Calculations on Ge on Al's site next to interstitial O in α-Al2O3 (space group R-3c) (charge 0, spin 1/2, about C1 symmetry, nucleus: Al with 7 O at 1.85 to 2.15 Å, 1.87 Å from the atom with the most spin) with r2SCAN on HSE06 geometries (remark: this charge is never the stable one; the isotropic part lacks core polarization) yield an isotropic hyperfine parameter a for ²⁷Al of -25.2 MHz and a ²⁷Al dipolar hyperfine coupling b (A∥ = a_iso + 2b) of 0.86 MHz.
With HSE06 hybrid DFT, we obtain for Sr incorporated on the Al sublattice (Sr_Al) in AlN (charge +1, spin 1, about Cs symmetry, nucleus: Al with 4 N at 1.87 to 1.90 Å, 4.51 Å from the atom with the most spin, mean of 2 alike) (remark: the isotropic part lacks core polarization) an isotropic hyperfine parameter a for ²⁷Al of 1.85 MHz and a ²⁷Al dipolar hyperfine coupling b (A∥ = a_iso + 2b) of 0.80 MHz.